Ba$_3$C$_{12}$Ga$_2$ (#187) by r2SCAN+rVV10 => shear modulus G 74 GPa, Young's modulus 183 GPa
sulvanite Cu3VS4 (P-43m) by r²SCAN => shear modulus G 28 GPa, Young's modulus 70 GPa
rock-salt CHf (#225) by r²SCAN => shear modulus G 195 GPa, Young's modulus 463 GPa; vs experiment: shear modulus 179 GPa (ceramic, 298 K, self-bonded sintered compact), Young's modulus 464 GPa
Al$_3$HNa$_4$O$_{12}$Si$_3$ (#218) by r²SCAN => shear modulus G 32 GPa, Young's modulus 77 GPa
chalcopyrite CuInTe$_2$ by r2SCAN+rVV10 => shear modulus G 22 GPa, Young's modulus 57 GPa; vs experiment: Young's modulus 64 GPa (chalcopyrite, ultrasound)
Au$_3$Cu$_4$O$_{12}$Pb (#65) by r²SCAN => shear modulus G 58 GPa, Young's modulus 156 GPa
AlGe$_2$Rh$_2$ (#164) by r²SCAN => shear modulus G 52.6 GPa, Young's modulus 142 GPa
LiSbO3 (Pnna) by r²SCAN => shear modulus G 71 GPa, Young's modulus 177 GPa
HfB4O8 (C2/c) by r²SCAN => shear modulus G 115 GPa, Young's modulus 283 GPa
Sc2Pt2In (P42/mnm) by PBEsol => shear modulus G 43 GPa, Young's modulus 115 GPa
Hf3Te2 (I4/mmm) by r2SCAN+rVV10 => shear modulus G 38 GPa, Young's modulus 94 GPa
Se$_2$Te$_4$W$_3$ (#15) by r2SCAN+rVV10 => shear modulus G 32 GPa, Young's modulus 76 GPa